DFT results

DFT (r2SCAN) gives Np₂NiC₂ [I4/mmm] a mass per unit volume of 12.13 g/cm^3, an energy relative to competing phases of 43 meV/atom, an energy of cohesion of 5.98 eV/atom and a total density of states (TDOS) at EF of 0.54 per eV per atom. DFT (r2SCAN) predicts that high-pressure hexagonal lithium carbonate has a mass per unit volume of 2.54 g/cm^3, an energy relative to competing phases of 47 meV/atom and an energy of cohesion of 5.19 eV/atom. Experiment gives Li2CO3 (monoclinic, C2/c) a density of 2.11 g/cm³. r²SCAN+rVV10 gives BiScGeTe₄ [Cm] a mass per unit volume of 6.19 g/cm^3, an energy relative to competing phases of 34 meV/atom and an energy of cohesion of 3.56 eV/atom. DFT (r2SCAN) gives Ca₂GeB₂O₇ [P4̄2₁m] a mass per unit volume of 3.76 g/cm^3, an energy relative to competing phases of -16 meV/atom and an energy of cohesion of 6.14 eV/atom. BEEF-vdW predicts that Lu₂YPt [Pnma] has a mass per unit volume of 9.92 g/cm^3 and a total density of states (TDOS) at EF of 1.32 per eV per atom. r²SCAN+rVV10 gives Mg₆MoH₁₂ [R3̄] a mass per unit volume of 2.46 g/cm^3, an energy relative to competing phases of 46 meV/atom and an energy of cohesion of 2.58 eV/atom. r²SCAN+rVV10 gives CsIr₂As₂ [I4/mmm] a mass per unit volume of 9.41 g/cm^3, an energy of cohesion of 4.97 eV/atom and a total density of states (TDOS) at EF of 0.25 per eV per atom. r²SCAN+rVV10 predicts that InZrTe₂ [R3m] has a mass per unit volume of 6.57 g/cm^3, an energy relative to competing phases of 68 meV/atom, an energy of cohesion of 4.13 eV/atom and a total density of states (TDOS) at EF of 0.59 per eV per atom. r²SCAN+rVV10 gives Na₂WS₄ [I4̄2m] a mass per unit volume of 3.37 g/cm^3, an energy relative to competing phases of 37 meV/atom and an energy of cohesion of 4.21 eV/atom. DFT (r2SCAN) gives SrSmThAl₆H [P3m1] a mass per unit volume of 4.75 g/cm^3 and a total density of states (TDOS) at EF of 0.287 per eV per atom. DFT (r2SCAN) gives MgCuAu4Zn4 [R-3m] a mass per unit volume of 12.26 g/cm^3, an energy relative to competing phases of 21 meV/atom, an energy of cohesion of 2.78 eV/atom and a total density of states (TDOS) at EF of 0.23 per eV per atom. r²SCAN+rVV10 gives CeThN₃H [P3m1] a mass per unit volume of 8.44 g/cm^3, an energy relative to competing phases of -2 meV/atom and an energy of cohesion of 6.03 eV/atom.